AlMe3 adsorbed on Si0.5Ge0.5(100)-(2×1), with one Cl on each dimer atom, coverage 0.82 per nm², intact
functional: r2SCAN+rVV10
remark: one random arrangement of the alloy; at best metastable, as a reacted form is lower in r2SCAN+rVV10
surface deformation energy: 0.02 eV
molecular deformation energy on adsorption: 0.03 eV
interaction energy between the deformed adsorbate and the deformed surface: -0.48 eV
adsorption energy contribution from nonlocal vdW correlation: -0.25 eV

EtI adsorbed on hydroxylated monoclinic HfO2(-111), with 2.3 terminal OH and 2.3 bridging OH per nm², coverage 0.76 per nm², intact
functional: r2SCAN+rVV10
surface deformation energy: 0.10 eV
molecular deformation energy on adsorption: 0.00 eV
interaction energy between the deformed adsorbate and the deformed surface: -0.95 eV
adsorption energy contribution from nonlocal vdW correlation: -0.35 eV

O₂ on NH₂/NH-covered amorphous Si₃N₄ (4.3 and 4.3 per nm², respectively), coverage 0.86 per nm², intact
functional: r2SCAN+rVV10
remark: one small patch, and a learned potential made the glass; the surface is metastable, as it has a lower form; at best metastable, as a reacted form is lower in r2SCAN+rVV10
surface deformation energy: 0.00 eV
molecular deformation energy on adsorption: 0.00 eV
interaction energy between the deformed adsorbate and the deformed surface: -0.18 eV
adsorption energy contribution from nonlocal vdW correlation: -0.12 eV
ΔZPVE upon adsorption: 0.02 eV
maximum adsorbate vibrational wavenumber (harmonic approximation): 1601 cm⁻¹

benzotriazole adsorbed on Mo(110), with half a layer of O in threefold hollows (2×1), coverage 0.89 per nm², intact
functional: r2SCAN+rVV10
surface deformation energy: 0.26 eV
molecular deformation energy on adsorption: 0.21 eV
interaction energy between the deformed adsorbate and the deformed surface: -2.67 eV
adsorption energy contribution from nonlocal vdW correlation: -0.61 eV